face-centered cubic Ag, (311) facet, d_slab = 9.8 Å; r²SCAN; surface energy: 1.05 J/m2; vs expt.: Ag (Fm-3m): mean surface energy 1.14 J/m² (crystal-vapour)
FeCo3Ni3 intermetallic (space group R3m, rhombohedral), (11-20) facet, d_slab = 6.1 Å; optPBE-vdW (remark: doubtful: it includes the strain energy of another functional's geometry); surface energy: 2.39 J/m2
hafnium vanadium phosphide (HfV2P) (space group Cmcm, orthorhombic), (100) facet, d_slab = 8.3 Å; r²SCAN; surface energy: 2.76 J/m2
BaPdGeSi2 (space group I4mm), (100) surface, 4.4 Å film; LDA (remark: doubtful: it includes the strain energy of another functional's geometry); surface energy: 1.03 J/m2